Calculated properties

With PBEsol+D3(BJ), we obtain for a neutral missing Al atom (next to 1 P and 3 Sb) in Al5PSb4 [I-4, tetragonal] (40-atom cell, from the pure elements) (remark: doubtful: it includes the strain energy of another functional's geometry) a defect formation energy of 2.99 eV. With vdW-DF-cx, we obtain for Mg2Pd3Pb [C2/m, monoclinic] a density of states within about 0.4 eV of the Fermi level of 0.378 states/eV per atom. Calculations on a Cu3Si(111) slab [Pm-3m, cubic] (6.2 Å film) with r2SCAN yield a density of states within about 0.2 eV of the Fermi level of 0.378 states/eV per atom. Calculations on a MgIr4(110) slab [I4/m, tetragonal] (4.3 Å film) with r2SCAN yield a density of states within about 0.2 eV of the Fermi level of 0.932 states/eV per atom.